Simulation summary

According to PBE+D3(BJ), In4AsPSb2 (Pm) (remark: doubtful: it includes the strain energy of another functional's geometry) has an energy of mixing from In2PSb and In2AsSb in the P3m1 structure of -0.115 meV/atom.